DFT results

Within r2SCAN meta-GGA, Sc4PdCu2Zn [R-3m] is found to have a R at λ = 450 nm of 33 %, a R at λ = 550 nm of 40 %, a R at λ = 633 nm of 45 % and a R at λ = 650 nm of 47 %.

TiZn5 [Cmmm] was studied in r2SCAN meta-GGA, where its formation energy per atom equals -0.14 eV per atom.

Sc6CO2N2 [C2/m] was studied in r2SCAN meta-GGA, where its DOS at E_F equals 0.28 per eV per atom.

Sc12TiIn3 [P4/mmm] was studied in r2SCAN meta-GGA, where its elastic stiffness constant C11 equals 101 GPa, its elastic stiffness constant C12 equals 43.4 GPa, its elastic stiffness constant C13 equals 48.0 GPa, its elastic stiffness constant C33 equals 100 GPa, its elastic stiffness constant C44 equals 51.8 GPa and its elastic stiffness constant C66 equals 51.3 GPa.